DFT results

1. clean W(110), surface W atom (bonded to 10 W, and to 2 C and Co of the adsorbate; 0.1 Å below the adsorbate-free surface's top heavy atom; one of 2 alike) beside the adsorbed product of the step CCTBA → CO* + C11H10Co2O5* (CCTBA dissociates at its Co-C bond), coverage 0.88 per nm²: r2SCAN ΔSCF on r2SCAN+rVV10 geometries (remark: its lab check passed, but had no case like this; the product may have lower forms) core-level W 4f7/2 binding energy (from the Fermi level, calibrated to one measured line) 31.26 eV, core-level W 4f7/2 binding-energy shift (relative to the substrate's own line) -0.13 eV, initial-state part of the W 4f7/2 shift (relative to the substrate's own line) -0.12 eV, final-state (screening) part of the W 4f7/2 shift (relative to the substrate's own line) -0.01 eV